compound  symmetry  system  theory  remark  direct non-radiative multiphonon capture cross-section for holes at room temperature, defect initially in charge state -1 [cm²]  direct non-radiative multiphonon capture cross-section for holes at 150 K, defect initially in charge state -1 [cm²]  direct non-radiative multiphonon capture cross-section for holes at 450 K, defect initially in charge state -1 [cm²]  Cp (300 K, direct multiphonon capture, defect charge q = -1 before capture) [cm³/s]  Ea of the hole-capture cross-section σp(T) around 300 K (initial charge state q = -1) [eV]
4H-SiC  P63mc  Mg on Si's site next to a vacancy of Si, on the quasi-cubic site of Si and the quasi-cubic site of Si, net spin 0 μB at charge 0 and 1 μB at charge -1, in a metastable form at charge -1  HSE06 + one-dimensional multiphonon theory  the same atoms are lower as another defect; the spin is unsure; may be a broken-symmetry spin state; from an extrapolated curve; other routes probably dominate; such values missed their lab check badly, and real capture can be far faster  3e-20  2.9e-20  6.3e-20  2.8e-13  0.03